DFT results

With MS2, we obtain for CsKTe (space group F4̄3m) a calculated band gap of 2.35 eV.

With GGA-PBEsol, we obtain for ordered Ba₀.₅Sr₁.₅MgAs₂ (space group Cm) a calculated band gap of 1.04 eV.

Calculations on CdIn2GeO6 (space group R3) with rMS-RPBEl yield a calculated band gap of 1.12 eV.

Calculations on ordered In₀.₂Ga₀.₈P₀.₂As₀.₈ (space group R3m) (2 GPa) with HSE yield a calculated band gap of 1.07 eV.

With HSE, we obtain for Ba2Ca2As2O (space group I4/mmm) a calculated band gap of 1.10 eV.

Calculations on Al₃BNP₃ (space group Cm) (4 GPa) with MS2 yield a calculated band gap of 0.51 eV.

Calculations on Cu2CdSnS2Se2 (space group C2) with r²SCAN+rVV10 (remark: doubtful: the gap is so narrow that the bands may be crossed or inverted) yield a calculated band gap of 0.13 eV.

With DD-PBE0, we obtain for ZnTiN₂ (zinc titanium nitride) (space group I4̄2d) ([001]–[100] shear strain: +3.38%) a calculated band gap of 2.62 eV.

Calculations on SrF2 (space group P-62m) with DD-RSH-CAM+SOC yield a calculated band gap of 12.87 eV.

With GLLB-SC, we obtain for SrTa₂O₆ (strontium metatantalate) (space group P4/mmm) a calculated band gap of 4.51 eV. When SrTa2O6 (orthorhombic, Pnma) is measured, the band gap is 4.4 eV.

With HSE, we obtain for ordered Hg₀.₂₅Zn₀.₇₅Te (space group Amm2) a calculated band gap of 1.36 eV.

With GGA-PBEsol, we obtain for SrCa₅As₃At₃ (space group Cm) (6 GPa) a calculated band gap of 1.04 eV.

Calculations on Mg₂La₂Ag₃AuIn₂ (space group C2) (constrained to the Mg₂La₂Ag₃AuAl₂ lattice) with BLYP yield a calculated band gap of 0.00 eV.

Calculations on TiNb₂Al₂ (space group P4/mbm) (constrained to the TiMo₂Al₂ lattice) with mBEEF yield a calculated band gap of 0.00 eV.

Calculations on ordered Mg₀.₅Cd₀.₅SnPAs (space group P1) (ε_[100] = +3%, uniaxial) with HSEsol yield a calculated band gap of 1.16 eV.

With HISS, we obtain for Al4P3N (space group Pm-3m) a calculated band gap of 0.00 eV.